IrRhCoCu (space group P3m1), Mn substituting for Co, 1 in 9 by BEEF-vdW (remark: doubtful: it includes the strain energy of another functional's geometry) → ΔE_sub -0.20 eV
Zr5Ir3 (space group P63/mcm, hexagonal), ruthenium incorporated on the iridium sublattice, 1 in 12 by PET-OMat-S (machine-learned potential) → ΔE_sub 0.91 eV
Ag12Ga3Sn (space group P4/mmm, tetragonal), lithium incorporated on the gallium sublattice (site 2 of 2), 1 in 6 by r2SCAN → ΔE_sub -0.70 eV
elpasolite Rb2NaCuF6, cadmium incorporated on the copper sublattice, 1 in 4 by optB86b-vdW (remark: doubtful: it includes the strain energy of another functional's geometry) → ΔE_sub 0.00 eV
MgZrRhIn (space group F-43m), Hf substituting for Zr, 1 in 16 by r2SCAN → ΔE_sub 0.27 eV
A15 Ta3Au, zinc incorporated on the gold sublattice, 1 in 8 by HSE06 → ΔE_sub -0.05 eV
FeB (space group Cmcm), Sc substituting for Fe, 1 in 12 by SevenNet-l3i5 (machine-learned potential) → ΔE_sub 0.49 eV
YFeGe (space group I4/mmm, tetragonal), tin incorporated on the germanium sublattice, 1 in 10 by r2SCAN (remark: doubtful: it relaxed to a cell whose proportions differ from the given one's by over 8%) → ΔE_sub 0.76 eV
D019 Ti3Sn (space group P63/mmc, hexagonal), copper incorporated on the tin sublattice, 1 in 6 by PBEsol → ΔE_sub 1.58 eV
Sr5CaZn6 (space group C2/m, monoclinic), lanthanum incorporated on the strontium sublattice (site 3 of 3), 1 in 15 by WC (remark: doubtful: it includes the strain energy of another functional's geometry) → ΔE_sub -0.47 eV
Mg2TiRh4In (space group P4/mmm), Ga substituting for In, 1 in 4 by HSE06 → ΔE_sub -0.55 eV
B2 IrAl (space group Pm-3m), Zr substituting for Ir, 1 in 16 by r²SCAN-L (remark: doubtful: it includes the strain energy of another functional's geometry) → ΔE_sub 2.91 eV